In<sub>4</sub>CdAs<sub>4</sub>S (R3m), ε<sub>biax</sub> = +1% in the (10-10) plane by DFT-LDA -> energy difference ΔE with respect to the unstrained lattice 1.663 meV atom⁻¹, mean in-plane stress σ<sub>∥</sub> (positive = tensile) 1.005 GPa
Co<sub>2</sub>SiO<sub>4</sub> (Fd-3m) by GGA-PBE -> lattice constant a 8.164 Å, crystallographic density D<sub>x</sub> 5.125 g cm⁻³, mean nearest-neighbor separation 1.788 Å; vs measured: a = 8.139 Å (γ (spinel), 296 K, X-ray diffraction), density 5.173 g/cm³ (γ (spinel), 296 K, X-ray diffraction)
CSi4 (R-3m) by DFT-LDA -> mean density of states in a window of roughly ±0.2 eV centred on E<sub>F</sub> 0.153 states/eV per atom
monoclinic HfO<sub>2</sub>, ε<sub>biax</sub> = -1.5% in the (001) plane by GGA-PBE (remark: doubtful) -> energy difference ΔE with respect to the unstrained lattice 7.031 meV atom⁻¹
Sn<sub>2</sub>AgCo (P-3m1) by GGA-PBEsol -> cell volume per atom 19.1 A^3/atom
FeB-type TiSi (Pnma), ε<sub>biax</sub> = -2.4% in the (100) plane by PET-OMAD-S (machine-learned potential) -> energy difference ΔE with respect to the unstrained lattice 14.53 meV atom⁻¹, mean in-plane stress σ<sub>∥</sub> (positive = tensile) -6.845 GPa
AlGa<sub>5</sub>N<sub>3</sub>Sb<sub>3</sub> (R3) by GGA-PBE -> mean density of states in a window of roughly ±0.4 eV centred on E<sub>F</sub> 0.297 states/eV per atom
W<sub>2</sub>SeTe<sub>3</sub> (P3m1), at a pressure of 1.5 GPa by PBE+D3(BJ) -> cell volume per atom 22.5 A^3/atom
Mo<sub>2</sub>WZrSi<sub>4</sub> (Pmm2) by PET-OMat-S (machine-learned potential) -> formation energy from the elements -0.24 eV/atom
PbTiSr<sub>2</sub>O<sub>6</sub> (P4/mmm) by GGA-PBEsol -> calculated direct band gap 1.099 eV
CoRh<sub>7</sub>Ru<sub>6</sub> (P3m1), ε<sub>biax</sub> = +2% in the (0001) plane by GGA-PBE -> magnetization M 0.12 μB per atom
In<sub>2</sub>PAs (Cm), ε<sub>biax</sub> = +1.6% in the (001) plane by GFN1-xTB (tight binding) -> cell volume per atom 27.7 A^3/atom